Calculated properties

Task: estimate the r2SCAN result for the Ni-Au-Sn compound Ni₂Au₂Sn₃ (Amm2).
Answer: formation energy per atom 0.1 eV per atom

Task: estimate the MACE-MPA-0 (machine-learned potential) result for SrRhO3 (Imma).
Answer: formation energy per atom -1.7 eV per atom

Q: What does vdW-DF-cx give for the Rh-Cu-Zn-Ga compound Rh₄CuZnGa₂ (I4mm) (remark: doubtful: it includes the strain energy of another functional's geometry)?
A: The formation energy per atom is -0.5 eV per atom.

Q: What does PBEsol give for MoCoSi (Pnma)?
A: The formation energy per atom is -0.6 eV per atom.

Q: What does r2SCAN give for zirconium platinum germanide (ZrPt₃Ge₄) (Pm)?
A: The formation energy per atom is -0.5 eV per atom.

Task: estimate the HSE06 result for KLiSe (P4/nmm) (remark: doubtful: it includes the strain energy of another functional's geometry).
Answer: formation energy per atom -1.3 eV per atom

Task: estimate the r²SCAN+rVV10 result for calcium iridium oxide (Ca₆IrO) (P3̄1m).
Answer: formation energy per atom -0.7 eV per atom

Q: What does PBEsol give for the Mg-La-Pt-Zn compound Mg₄La₂PtZn (Amm2)?
A: The formation energy per atom is -0.4 eV per atom.

Q: What does HSE06 give for the Zn-Cu compound Zn₇Cu (Fmmm)?
A: The formation energy per atom is 0.0 eV per atom.

Task: estimate the LDA result for gallium bismuth selenide (GaBiSe₂) (R3̄m).
Answer: formation energy per atom -0.4 eV per atom

Q: What does BEEF-vdW give for Ni5Ge (C2/m) (remark: doubtful: it includes the strain energy of another functional's geometry)?
A: The formation energy per atom is -0.1 eV per atom.

Q: What does rev-vdW-DF2 give for yttrium platinum silicide (Y₂Pt₅Si₂) (P4/mmm)?
A: The formation energy per atom is -1.1 eV per atom.

Q: What does HSE06 give for the Co-Pt-Cu compound Co₂Pt₂Cu₃ (C2/m) (remark: doubtful: it includes the strain energy of another functional's geometry)?
A: The formation energy per atom is -0.1 eV per atom.

Q: What does r2SCAN give for barium lead chloride (BaPbCl) (R3̄m) (remark: doubtful: it includes the strain energy of another functional's geometry)?
A: The formation energy per atom is -1.7 eV per atom.

Task: estimate the r2SCAN result for cesium rubidium calcium phosphide (CsRbCa₂P₂) (P4mm).
Answer: formation energy per atom -1.0 eV per atom

Q: What does rev-vdW-DF2 give for Hf₄Se₈Te₂Ti (P3m1)?
A: The formation energy per atom is -1.2 eV per atom.

Q: What does MACE-MPA-0 (machine-learned potential) give for GeO₆SnSr₂ (C2/m)?
A: The formation energy per atom is -2.4 eV per atom.

Q: What does PET-OMat-S (machine-learned potential) give for BrI₅Ti₂ (Cm) (remark: doubtful: it includes the strain energy of another functional's geometry)?
A: The formation energy per atom is -1.0 eV per atom.

Q: What does revTPSS give for LaCu6As2 (P4/mmm) (remark: doubtful: it includes the strain energy of another functional's geometry)?
A: The formation energy per atom is -0.4 eV per atom.

Q: What does RPA@r²SCAN give for the Ta-Pd-Hg compound TaPdHg₂ (P4/mmm)?
A: The formation energy per atom is 0.3 eV per atom.

Q: What does r²SCAN+rVV10 give for Ni2CuIn4 (R-3m)?
A: The formation energy per atom is -0.1 eV per atom.

Q: What does r2SCAN give for Au₂S₃SeSiZn (Cm)?
A: The formation energy per atom is -0.4 eV per atom.

Task: estimate the vdW-DF-cx result for WZnAl2 (I-4m2).
Answer: formation energy per atom -0.1 eV per atom

Task: estimate the PET-OMAD-S (machine-learned potential) result for Au₂PSe (R3̄m).
Answer: formation energy per atom 0.1 eV per atom